* cyclopentadienylrhodium (RhCp) adlayer on Rh(100), 1.82 nm² cell: rev-vdW-DF2 (remark: lies above a mixture of thinner and denser layers in rev-vdW-DF2) work function Φ at 2.2 nm⁻² 3.92 eV, average QTAIM (Bader) charge per adsorbate at 2.2 nm⁻² 0.05 e
* initially bare Ir(100), after adsorbing 10.2 O per nm², 1.18 nm² cell: r2SCAN+rVV10 (remark: a rebuilt layer, which a real surface needn't reach; this method missed its lab check on level shifts) Φ 6.55 eV, ΔWF vs. unmodified surface 0.82 eV
* platinum silicide Pt$_{2}$Si in I4/mmm, unsupported Ø 1.09 nm nanowire with [100] axial orientation, made, 24 atoms per repeat, as Pt16Si8: RPBE on rescaled r2SCAN geometries (remark: this method missed its lab check on elements' work functions) work function Φ 4.95 eV
* CuAl2 in I4/mcm, free-standing 1.1 nm thick (100) film, 11 atomic layers, both faces Al-terminated and cut 1.09 Å above the next Al layer, with 3.5 O atoms/nm² adsorbed in an ordered layer on the top face: PBEsol on rescaled r2SCAN geometries (remark: this method missed its lab check on elements' work functions; partly reconstructed from the ideal cut) electron work function W, mean of the top and bottom sides 4.42 eV